Calculated properties

MoNi2, (001) film, ~8 Å thick ({0001} of the parent hexagonal lattice) | DFT (PBEsol) | calculated VBM–CBM gap: 0.00 eV
MnRuNiGa(110) slab (#216), thickness t = 8.3 Å | hybrid DFT (HSE06) | calculated VBM–CBM gap: 0.00 eV
Ag3SiTe4(010) slab (#31), thickness t = 7.6 Å | HSE03 | calculated VBM–CBM gap: 0.00 eV
InGaSeTe (#156) | HSE06+D3 | calculated VBM–CBM gap: 0.72 eV